SiSn in Pm3̄m | MACE-MPA-0 (machine-learned potential) | E_f: 0.46 eV/atom
Cs₂LiLaCl₆ in P4/mmm, -2% biaxial strain in the (001) plane | GGA-PBE | a: 7.436 angstrom | unit-cell parameter c: 5.685 angstrom | ρ_calc: 3.298 g cm⁻³ | average nearest-neighbour interatomic distance: 2.855 angstrom | shortest Cs nearest-neighbour distance: 3.718 angstrom | distance from Cs to its farthest first-shell neighbor: 3.873 angstrom; vs observed: Cs2LiLaCl6 (elpasolite, Fm-3m): density 3.3 g/cm³ (single crystal, Ce-doped)
ZrPCl in P-4m2 | TPSS | CBM effective mass: 0.25 m₀
In₂PSb in P4̄m2 | SevenNet-0 (machine-learned potential) | single-crystal elastic constant C44: 13.98 GPa | νH: 0.360 | Vickers hardness (empirical model): 1.924 GPa | vL (polycrystal): 3.394 km s⁻¹ | speed of sound (shear waves, polycrystal): 1.586 km s⁻¹ | elastic Debye temperature θD: 168.6 K